Simulation summary

* cubic SrTiO3 (Pm-3m), Rh on Sr's site: G₀W₀@r2SCAN + r2SCAN relaxation energies (remark: less sure for a partly filled d or f shell; the host's gap is unsure; not converged with the cell's size; not checked against measurements) E(3+/2+) - E_VBM 0.54 eV, E(2+/+) - E_VBM 0.72 eV
* α-quartz silica, hafnium-fluorine pair (HfSi–FO), lowest-energy configuration for each charge state: r²SCAN (remark: not checked against measurements) E(+/−) - E_VBM 4.33 eV, pressure coefficient of ε(+1/-1) − EV 65 meV/GPa, rate of change with pressure of EC − ET for the (+1/-1) level 28 meV/GPa
* wurtzite beryllium oxide (P63mc, no. 186), bismuth dopant on a beryllium site (BiBe): DD-RSH-CAM (remark: spin-orbit coupling matters here, and is left out; the host's gap may be too wide) acceptor ionization energy (0/−) 8.13 eV, E_CBM - E(0/−) 3.53 eV, E(−/2−) - E_VBM 8.99 eV, E_CBM - E(−/2−) 2.67 eV, E(2−/3−) - E_VBM 9.26 eV, E_CBM - E(2−/3−) 2.40 eV
* MgZnSe2 (P-4m2), interstitial Co, an ordered alloy: DD-RSH-CAM (remark: a lower state may be missing; less sure for a partly filled d or f shell; this method missed its lab check) E(2+/+) - E_VBM 2.38 eV, E_CBM - E(2+/+) 1.37 eV